Computed values

## Cu3Au-type Pt3Cd, substitutional gallium on the cadmium site (Ga_Cd), substituted fraction x = 1/8
PET-OMat-S (machine-learned potential) results
substitution energy: -0.92 eV

## FeNiCu [#156], substitutional manganese on the iron site (Mn_Fe), substituted fraction x = 1/9
MACE-MPA-0 (machine-learned potential) results
substitution energy: -0.03 eV

## zinc-blende InAs [F-43m], P substituting for As, 1 in 16
PET-OMat-S+D3(BJ) (machine-learned potential) results
substitution energy: -0.01 eV

## ThB6 [#221], substitutional zirconium on the thorium site (Zr_Th), substituted fraction x = 1/4
LAK results
remark: doubtful: it includes the strain energy of another functional's geometry
substitution energy: 2.36 eV

## scheelite LaNbO4, substitutional zirconium on the lanthanum site (Zr_La), substituted fraction x = 1/4
GGA-PBEsol results
remark: doubtful: it includes the strain energy of another functional's geometry
substitution energy: 1.72 eV

## In2GaAlO6 [#146], substitutional lead on the gallium site (Pb_Ga), substituted fraction x = 1/4
GGA-PBE results
remark: doubtful
substitution energy: 3.60 eV

## In4TeSe2S [#156], substitutional zinc on the indium site (Zn_In) (site 1 of 4), substituted fraction x = 1/16
SevenNet-0+D3(BJ) (machine-learned potential) results
substitution energy: 0.33 eV

## ZrTiO4 [I-4m2], Bi substituting for Ti, under -1% of biaxial strain in the (001) plane, 1 in 5
LDA results
remark: doubtful: it includes the strain energy of another functional's geometry
substitution energy: 8.12 eV

## GaAlO3 [R32], Ce substituting for Al, 1 in 8
MACE-MPA-0 (machine-learned potential) results
substitution energy: 1.04 eV

## Se [#152], substitutional sulfur (S_Se), substituted fraction x = 1/27
PBE+D3(BJ) results
substitution energy: 0.02 eV

## PdBi [#194], substitutional lead on the bismuth site (Pb_Bi), substituted fraction x = 1/16
GGA-PBE results
substitution energy: 0.15 eV

## NaPd3 [I4/mmm], In substituting for Pd (site 1 of 2), 1 in 24
GGA-PBEsol results
substitution energy: -1.65 eV

## YTaC2 [#166], substitutional hafnium on the tantalum site (Hf_Ta), substituted fraction x = 1/7
r²SCAN results
substitution energy: -0.04 eV

## Ir, substitutional iron (Fe_Ir), substituted fraction x = 1/27
GGA-PBE results
substitution energy: -0.27 eV

## Na2CdSiO4 [C2221], In substituting for Si, 1 in 4
r²SCAN results
remark: doubtful
substitution energy: 7.81 eV

## Nb4WCN4 [#156], substitutional sulfur on the nitrogen site (S_N) (site 2 of 4), substituted fraction x = 1/16
r²SCAN results
remark: doubtful: it includes the strain energy of another functional's geometry
substitution energy: 2.53 eV